Calculated properties

r2SCAN predicts that Tm6Zn23 [Fm-3m] has an electrons per atom (filled shells, Tm 5d) of 2.8, a band centre from the Fermi level (filled shells, Tm 5d) of -2.13 eV, an electrons per atom (filled shells, Zn 3d) of 10 and a band centre from the Fermi level (filled shells, Zn 3d) of -7.72 eV.

r2SCAN predicts that PdPtCuSn [I-4m2] has a volume of 15.4 Å³/atom.